{"formula": "trigonal Sn5C", "sg": "P3m1, No. 156", "xc": "PBEsol", "density [g/cm³]": 5.954, "mean distance to the nearest neighbour [Å]": 2.519, "lattice constant a [Å]": 4.235, "lattice constant c [Å]": 10.87, "mean distance from the Sn site to its first shell of neighbours [Å]": 2.690}
{"formula": "tetragonal LiInO", "sg": "P4/mmm, No. 123", "xc": "PBE", "energy of formation [eV per atom]": -1.11}
{"formula": "orthorhombic Ti3CaSr2O9", "sg": "Cmmm, No. 65", "case": "+1% uniaxial strain along [010]", "xc": "LDA", "longest distance from Ca to its first shell of neighbours [Å]": 2.711, "mean transverse strain [%]": -0.252}
{"formula": "rhombohedral ordered Hg0.6Zn0.4S0.6Se0.4", "sg": "R3m, No. 160", "xc": "Stillinger-Weber (force field)", "elastic constant C44 [GPa]": 24.77, "Poisson's ratio (Hill average)": 0.327, "longitudinal speed of sound in a polycrystal [km/s]": 3.984, "transverse speed of sound in a polycrystal [km/s]": 2.019, "elastic Debye temperature [K]": 232.9}